DFT results

Al3FeZr3Si2 [No. 189] was studied in r2SCAN, where its density of electronic states g(E) within roughly 0.4 eV on either side of the Fermi level equals 0.591 states/eV per atom.
Neutral antisite scandium on the aluminum sublattice in Al2FeSc [No. 123] (calculated in a cell of 32 atoms) was studied in r2SCAN (remark: doubtful: it relaxed to a cell whose proportions differ from the given one's by over 8%), where its density of electronic states g(E) within roughly 0.4 eV on either side of the Fermi level equals 0.552 states/eV per atom, its spin polarisation near the Fermi level equals -3.30 %, its net spin magnetic moment per cell equals 20.91 μB and its largest atomic spin magnetic moment equals 2.343 μB.